Calculated properties

formula & system & functional & remark & mean O-site energy relative to the most stable form identified, over all O sites, +1 charge state [eV] & standard deviation of the energy distribution over all O sites, +1 charge state [eV] \\
\hline
H interstitial in low-density amorphous InGaZnO₄ (5.53 g/cm³) & structure 3, 168 atoms per cell & r²SCAN & a learned potential made the glass; not checked against measurements & 0.84 & 0.36 \\